At the GGA-PBE level, monoclinic PbGeSi6C6Sn2 (space group Pm) shows a mean distance from Ge to its 3 nearest neighbours of 2.547 Å and a mean distance from Pb to its 3 nearest neighbours of 2.898 Å.

At the rev-vdW-DF2 level, monoclinic Ge8SSe5Te2 (space group Pm) shows a mean distance from Ge to its 3 nearest neighbours of 2.640 Å.

According to GGA-PBEsol, monoclinic Na4GeO3 (space group Cc) has a mean distance from Ge to its 3 nearest neighbours of 1.849 Å.